DFT results

Compound	Symmetry	Method	Result
Ba2Ca3Sb4	P21/c	r²SCAN+rVV10 shifted to the HSE06 gap	refractive index (589 nm, 38° from c) 3.71; refractive index nb at 589 nm 4.06; 589 nm refractive index along an indicatrix axis inclined at 20° to a 4.80
C16H14O2	P21212	r²SCAN+rVV10 shifted to the HSE06 gap	RI at 589 nm (along a) 1.67; refractive index nb at 589 nm 2.02; refractive index along the c axis at 589 nm 1.79